DFT results

When Ga5AlN5P (P1) is calculated with PET-OMat-S+D3(BJ) (machine-learned potential), the bulk modulus is 150 GPa.

We ran DFT-PBEsol on a neutral C interstitial in Ca3Pt2Ge3 (P21/m) (32-atom cell, from the pure elements) and found that its defect formation energy is 2.53 eV.

We ran DFT-PBEsol on CuPtO2 (R-3m) and found that its calculated band gap is 0.00 eV.

When a neutral Pb-site vacancy (V_Pb) (next to 5 S and 1 Te) in Pb3S2Te (P-1) (24-atom supercell, elemental reference states) is calculated with DFT (r2SCAN), the defect formation energy is 2.46 eV.

We ran PET-OMAD-S (machine-learned potential) on a neutral P vacancy in SrCuP (P-6m2) (24-atom cell, from the pure elements) and found that its defect formation energy is 3.55 eV.

We ran vdW-DF-C09 on the (110) surface of HfTi3C2N2 (P4mm) (8.7 Å film) and found that its work function is 3.34 eV.

When InZnBa3Ge2 (C2/c) is calculated with PET-MAD-S 1.6 (machine-learned potential), the bulk modulus is 35 GPa.

When Al2GaP3 (Cc) is calculated with WC, the hole mass (harmonic mean over directions) is 0.299 m_e.